DFT results

C₈Hf₃Si₅ (space group P3m1) by r²SCAN (remark: doubtful) -> formation energy per atom -0.19 eV per atom
Al₃As₆Ga₄P (space group R3m) by r²SCAN -> formation energy per atom -0.54 eV per atom
Ca₂O₃Zn (space group Immm) by DFT-LDA -> formation energy per atom -2.64 eV per atom
lithium hexafluorogermanate (space group P321) by GGA-PBEsol -> formation energy per atom -2.76 eV per atom
Cu₃IrMg₄ (space group P4/mmm) by DFT-LDA (remark: doubtful: it includes the strain energy of another functional's geometry) -> formation energy per atom -0.13 eV per atom
CdCsLuSe₃ (space group Cmcm) by optB88-vdW -> formation energy per atom -1.40 eV per atom
Mg₂Pb₃SSe₄ (space group R3m) by GGA-PBEsol -> formation energy per atom -0.65 eV per atom
C₇Cl₉N (space group Fdd2) by r2SCAN+D3(BJ) -> formation energy per atom -0.13 eV per atom
Bi₂Ca₃MgN₂Zn₂ (space group Pm) by GGA-PBEsol -> formation energy per atom -0.60 eV per atom
ordered HfPtS₀.₅Se₃.₅ (space group P3m1) by r2SCAN+rVV10 (remark: doubtful: it includes the strain energy of another functional's geometry) -> formation energy per atom -1.04 eV per atom
Co₂Cu₂Ni (space group P1̄), P-1 order with 50% unlike pairs by r²SCAN -> formation energy per atom 0.09 eV per atom
Lu₂NbO₇Y (space group Cmcm) by MACE-MPA-0 (machine-learned potential) -> formation energy per atom -3.48 eV per atom
As₇Ga₅In₂ (space group R3m) by r²SCAN -> formation energy per atom -0.41 eV per atom
Al₆CuRu₂ (space group C2/c) by r²SCAN -> formation energy per atom -0.30 eV per atom
BCaMg₂N₃ (space group I4/mmm) by DFT-LDA -> formation energy per atom -1.32 eV per atom
ordered MoSSe₀.₅Te₀.₅ (space group P2₁/m) by AM05 (remark: doubtful: it includes the strain energy of another functional's geometry) -> formation energy per atom -0.70 eV per atom